Simulation summary

| crystal | symmetry | case | method | quadrupole coupling eQVzz/h of ⁶⁹Ga [MHz] | net spin on the atom (in its Voronoi cell) [electrons] |
|---|---|---|---|---|---|
| wurtzite GaN | P63mc | P on N's site next to a vacancy of N, charge 0, spin 1/2, about Cs symmetry, nucleus: Ga with 4 N at 1.93 to 1.94 Å, 6.19 Å from the atom with the most spin | PBEsol on HSE06 geometries | 3.40 | 0.011 |